Simulation summary

TiMo2(010) surface in Fmmm, 6.9 Å thick film
functional: PET-OMAD-S (machine-learned potential)
surface formation energy: 2.59 J/m2

LiBeAs(001) surface in P4/nmm, 12.1 Å thick film
functional: DFT-LDA
surface formation energy: 0.42 J/m2